Calculated properties

| Crystal | Symmetry | Method | Result |
|---|---|---|---|
| CsBiMnSe3 | Cmcm | r2SCAN+rVV10 | c-axis hole effective mass 0.44 m₀; hole effective mass along [100] 0.80 m₀; hole effective mass along the b axis 2.9 m₀ |
| NiHCl4 | P-1 | r2SCAN+U+rVV10 | m$_h$ at 11° to [100] 2.0 m₀; hole effective mass at 7° from the b axis 9.0 m₀ |
| C$_8$H$_6$ClNO$_3$ | #78 | r2SCAN+rVV10 | m* of holes parallel to the (001) plane 5.2 m₀; c-axis hole effective mass 4.6 m₀ |
| VP$_2$S$_6$ | #1 | r2SCAN+rVV10 | m$_h$ at 18° to [100] 1.5 m₀; hole effective mass along a direction 11° from [1−1−1] 2.6 m₀; m$_h$* (27° from b*) 7.4 m₀ |
| Ca$_2$BiF | #129 | r2SCAN meta-GGA | m* of holes parallel to the (001) plane 0.27 m₀; c-axis hole effective mass 1.2 m₀ |
| NaTlCuCl$_6$ | #5 | r2SCAN+rVV10 | hole effective mass along a direction 3° from [10−1] 1.4 m₀ |
| KLiMgO2 | C2/m | r2SCAN meta-GGA | c-axis hole effective mass 2.4 m₀; hole effective mass along the b axis 7.3 m₀; effective hole mass m$_h$ along the reciprocal axis a* 9.4 m₀ |
| Na$_2$Ag$_2$PaTe$_4$ | #12 | r2SCAN+rVV10 | m$_h$ at 3° to [100] 48 m₀ |